DFT results

formula & case & functional & remark & quadrupole coupling C_Q of ¹¹⁵In [MHz] & field-gradient asymmetry η \\
\hline
amorphous InGaZnO$_{4}$ (a-InGaZnO$_{4}$) & In atom (with a share of the trapped electrons; neighbours O at 2.09, 2.10, 2.23 and 2.37 Å; nearest metal In at 2.81 Å; 1.96 Å from the defect) at an O vacancy (charge 0; the missing O was bonded to 2 In and 1 Zn; nearest metals In at 1.7 Å, In at 2.0 Å, Zn at 2.6 Å, Ga at 3.4 Å and Ga at 3.7 Å) & HSE06 on r²SCAN geometries & such values missed their lab check, which had only other elements; a learned potential made the glass; the sign means little, as η is near 1 & 171 & 0.97 \\